DFT results

gas-phase ion-pair formation e⁻ + VCp → V⁺ + Cp⁻ + e⁻ by PBE0-D3(BJ)//ωB97X-D3(BJ) (remark: not checked against measurements) → thermochemical threshold energy at 0 K 8.55 eV
CH3C(a) → CH2C(a) + H(a) on the W(110) facet by harmonic transition-state theory on optB88-vdW//rev-vdW-DF2 (remark: the same calculation in rev-vdW-DF2 missed its lab check on barriers) → log10 of the forward rate constant in s⁻¹ (200 °C) 6.4, log10 of the forward rate constant in s⁻¹ (300 °C) 7.4, log10 of the forward rate constant in s⁻¹ (400 °C) 8.1, log10 of the backward rate constant in s⁻¹ (300 °C, per site at unit coverages) 7.5